First-principles data

We ran r²SCAN on the Sc6CP2Se3(100) surface in #12 (top layer ScPSe, then Sc) and found that its mean in-plane tensile surface stress is 1.7 N/m.

We ran r²SCAN+U on the La2NiO4(100) surface in #138 (top layer half a plane of O, then O) and found that its mean in-plane tensile surface stress is 0.2 N/m.